Simulation summary

At the rev-vdW-DF2//r2SCAN+rVV10 level, the removal of one surface atom as SiF4(g) on silicon (100)-(2×1) with a single hydrogen on each dimer atom, after 6.8 H per nm² are replaced by fluorine (1.18 nm² surface cell) (remark: not checked against measurements; an upper bound) shows an energy required for removal at the least strongly held site found, any ligands being taken from the surface of 3.76 eV.